Relaxed structures from a DFT study of the reaction Rh(MeCp)(chd)* → Rh(chd)* + (MeCp)* on Rh(211) precovered with 7.9 O per nm²

They can include metastable forms and reference structures, such as a clean host or a free molecule. Learned potentials proposed many of the starting structures, and made any amorphous part.

A slab (O14Rh120), relaxed in rev-vdW-DF2 with the first 60 atoms held:
134
Lattice="13.4753 0 0 -2.6951 13.2031 0 0 0 27.5" pbc="T T F"
Rh 6.738 0 6
Rh -0.27 1.32 6
Rh 6.199 2.641 6
Rh -0.808 3.961 6
Rh 5.66 5.281 6
Rh -1.347 6.601 6
Rh 5.121 7.922 6
Rh -1.887 9.242 6
Rh 4.582 10.562 6
Rh -2.426 11.883 6
Rh 2.156 0.44 6.778
Rh 8.624 1.76 6.778
Rh 1.617 3.081 6.778
Rh 8.085 4.401 6.778
Rh 1.078 5.721 6.778
Rh 7.546 7.042 6.778
Rh 0.539 8.362 6.778
Rh 7.007 9.682 6.778
Rh 0 11.002 6.778
Rh 6.468 12.323 6.778
Rh 11.05 0.88 7.556
Rh 4.043 2.2 7.556
Rh 10.511 3.521 7.556
Rh 3.504 4.841 7.556
Rh 9.972 6.161 7.556
Rh 2.965 7.482 7.556
Rh 9.433 8.802 7.556
Rh 2.426 10.122 7.556
Rh 8.894 11.443 7.556
Rh 1.887 12.763 7.556
Rh 0 0 8.334
Rh 6.468 1.32 8.334
Rh -0.539 2.641 8.334
Rh 5.929 3.961 8.334
Rh -1.078 5.281 8.334
Rh 5.39 6.601 8.334
Rh -1.617 7.922 8.334
Rh 4.851 9.242 8.334
Rh -2.156 10.562 8.334
Rh 4.312 11.883 8.334
Rh 8.894 0.44 9.112
Rh 1.887 1.76 9.112
Rh 8.355 3.081 9.112
Rh 1.347 4.401 9.112
Rh 7.816 5.721 9.112
Rh 0.808 7.042 9.112
Rh 7.277 8.362 9.112
Rh 0.27 9.682 9.112
Rh 6.738 11.002 9.112
Rh -0.269 12.323 9.112
Rh 4.312 0.88 9.89
Rh 10.78 2.2 9.89
Rh 3.773 3.521 9.89
Rh 10.241 4.841 9.89
Rh 3.234 6.161 9.89
Rh 9.702 7.482 9.89
Rh 2.695 8.802 9.89
Rh 9.163 10.122 9.89
Rh 2.156 11.443 9.89
Rh 8.624 12.763 9.89
Rh 6.192 2.63 10.628
Rh 5.109 7.912 10.631
Rh 4.577 10.562 10.629
Rh 11.028 11.884 10.634
Rh 6.731 0.004 10.656
Rh 13.184 1.344 10.659
Rh -0.809 3.961 10.663
Rh 5.656 5.265 10.653
Rh 12.113 6.607 10.667
Rh 11.559 9.252 10.691
Rh 2.139 0.439 11.398
Rh 8.629 1.754 11.428
Rh 8.071 4.382 11.398
Rh 1.063 5.723 11.413
Rh 7.525 7.033 11.397
Rh 0.522 8.355 11.391
Rh 6.99 9.664 11.402
Rh -0.047 11.013 11.442
Rh 6.448 12.314 11.402
Rh 1.601 3.085 11.464
Rh 11.046 0.874 12.181
Rh 4.037 2.183 12.174
Rh 10.499 3.53 12.191
Rh 3.505 4.847 12.155
Rh 9.968 6.16 12.202
Rh 2.942 7.474 12.18
Rh 9.417 8.778 12.181
Rh 2.403 10.112 12.167
Rh 8.864 11.423 12.182
Rh 1.899 12.774 12.155
Rh 13.439 0.029 12.939
Rh 5.898 3.953 13.041
Rh 12.336 5.298 13.025
Rh 5.373 6.565 12.998
Rh 4.838 9.23 12.978
Rh 4.323 11.877 13.005
Rh 6.475 1.274 13.075
Rh -0.498 2.659 13.061
Rh 11.784 7.937 13.069
Rh 11.267 10.635 13.091
Rh 7.742 5.71 13.65
Rh 8.908 0.346 13.745
Rh 7.172 8.296 13.741
Rh 0.279 9.715 13.724
Rh 6.662 10.946 13.665
Rh 8.381 3.081 13.804
Rh 1.918 1.807 13.854
Rh 1.362 4.434 13.858
Rh -0.227 12.287 13.864
Rh 0.797 7.105 14.163
Rh 2.263 11.391 14.445
O 6.53 2.694 14.483
Rh 3.833 3.57 14.52
Rh 3.361 6.211 14.523
Rh 2.807 8.922 14.475
O 1.021 0.224 14.578
Rh 4.379 0.836 14.553
Rh 10.167 4.817 14.568
Rh 9.578 7.411 14.577
Rh 9.001 9.959 14.636
Rh 8.735 12.548 14.608
Rh 10.796 2.192 14.667
O -0.128 5.413 14.686
O -0.679 8.331 14.717
O 10.305 11.326 14.84
O 12.626 2.49 14.938
O 10.039 0.454 15.365
O 3.12 2.011 15.493
O 9.39 3.245 15.548
O 2.587 4.707 15.511
O 8.091 8.486 15.481
O 1.02 12.406 15.509
O 2.222 7.478 15.582
O 10.187 6.189 15.869
